gaseous W(NH2)2F4 by ωB97X-D3(BJ) → magnitude of the dipole moment 5.47 D
gaseous Cu(P(CH3)3)(CH3) by ωB97X-D3(BJ) → magnitude of the dipole moment 6.85 D
gaseous Os(C10H16)(cod) (C10H16 has SMILES C=C[CH-]CCC(C)=C([CH2-])C), from the crystal with space group Pbca, 8 formula units per primitive cell, hypothetical packing copied from the Ru analogue by rev-vdW-DF2 → dipole moment magnitude 1.31 D, average Os-C bond distance 2.229 angstrom
gaseous MoH(NH2NH)(CO)3 by ωB97X-D3(BJ) → magnitude of the dipole moment 5.94 D
gaseous MoO(HCOO)(OH)Cl2 by ωB97X-D3(BJ) → magnitude of the dipole moment 1.87 D
gaseous Ta(CH3)3Br2 by ωB97X-D3(BJ) → magnitude of the dipole moment 0.23 D
gaseous Mo(CH3O)F4 by ωB97X-D3(BJ) → magnitude of the dipole moment 2.79 D
gaseous Mg(C6H8B)2 (C6H8B has SMILES CB1C=C[CH-]C=C1), from the crystal with space group P21/c, 2 formula units per primitive cell by rev-vdW-DF2 → dipole moment magnitude 0.00 D, average Mg-B bond distance 2.445 angstrom, average Mg-C bond distance 2.414 angstrom
gaseous La(OEt)3, name: triethoxolanthanum by ωB97M-V without VV10//ωB97X-D3(BJ) → permanent electric dipole moment 2.73 D
gaseous IrH(Me-amd)(OH)(CO)2, Me-amd: N,N'-dimethylacetamidinate by ωB97X-D3(BJ) → magnitude of the dipole moment 1.95 D
gaseous RhCl2F by ωB97X-D3(BJ) → magnitude of the dipole moment 1.62 D
gaseous Al(CH3CH2O)(CH3)Cl by ωB97X-D3(BJ) → magnitude of the dipole moment 1.03 D
gaseous Mo(CH3O)CpCl2 by ωB97X-D3(BJ) → magnitude of the dipole moment 4.75 D
gaseous SiH2(N(CH3)2)(OCH(CH3)2) by ωB97X-D3(BJ) → magnitude of the dipole moment 1.91 D
gaseous Ba(C11H14F6NO3)2 (C11H14F6NO3 has SMILES CCOCCOCCN=C(C=C([O-])C(F)(F)F)C(F)(F)F), of the crystal in space group P21, Z = 4 (primitive cell) by rev-vdW-DF2 → dipole moment magnitude 11.62 D, average Ba-O bond distance 2.781 angstrom, average Ba-N bond distance 2.939 angstrom
gaseous Ta(OH)2Br3 by ωB97X-D3(BJ) → magnitude of the dipole moment 0.76 D